Task: estimate the MS2 result for TaNiAs in P-62m.
Answer: density of states within about 0.2 eV of the Fermi energy 0.516 states/eV per atom